DFT results

With PBEsol (partly with r2SCAN force constants) + T-matrix and Boltzmann transport, we obtain for a Cu_{Ga} center in GaN (neutral charge state, spin moment 2 μB, defect density 1×10²⁰ cm⁻³, orientationally averaged) (remark: the same calculation in r2SCAN missed its lab check; leaves out scattering by the defect's spin or reorientation; rough, as its electronic state depends on the k-points; sensitive to a small gap between the defect's levels) a lattice thermal conductivity suppression (1 − κL/κL,0) at 300 K of 67 % and an additional thermal resistivity at 300 K of 9.2 m K/kW.
Calculations on an ordered monolayer of the alkene C12H7F17 (Ge-H* + R-CH=CH2 → Ge-CH2CH2R*, R = 1H,1H,2H,2H-perfluorodecyl) on hydrogen-terminated germanium (111) surface with a single hydrogen atom on every outermost germanium atom (2-molecule cell, 3.61 molecules/nm²) with optB88-vdW on rev-vdW-DF2 geometries (remark: not checked against measurements) yield an energy of reaction per attached molecule starting from the unfunctionalised substrate and the gas (negative if downhill) of -2.46 eV.